Calculated properties

Crystal, Space group, System, Theory, Remark, Result, experimental value
Mn3B4, Immm, -, r2SCAN, -, largest atomic moment 2.45 μB; magnetisation 1.44 T; size of the spin polarisation at Fermi level 14 %; lead of parallel spins over the best other order 34 meV per magnetic atom, "ordered moment = 2.92 μB (orthorhombic, for Mn, 4.2 K, Mn I site)"
Cu4Sn, R-3m, start: r²SCAN, G0W0 from r2SCAN, -, lifetime of electrons at 2 eV by G0W0 24.2 fs; inelastic mean free path of electrons at 2 eV by G0W0 20.9 nm; lifetime of holes at 2 eV by G0W0 26.3 fs; inelastic mean free path of holes at 2 eV by G0W0 7.1 nm; inelastic mean free path of electrons at 5 eV by G0W0 4.7 nm, -
SmWO3N(001) surface, P-1, -, r2SCAN, 4f levels left out, ionization energy 6.81 eV, -
Cu3Au3Ta2Se8, R3m, -, HSE06, -, net moment 0.00 μB/atom, -